Computed values

Compound  Case  Functional  Remark  (2+/1+) level relative to the valence band maximum [eV]  (1+/0) level relative to the valence band maximum [eV]
Ti atom inserted into amorphous HfO<sub>2</sub>  most stable site in each amorphous cell, cell-averaged  r2SCAN  not checked against measurements; a learned potential made the glass; an electronic state is unsure; charge or spin leaves the guest in some cells  3.25  3.72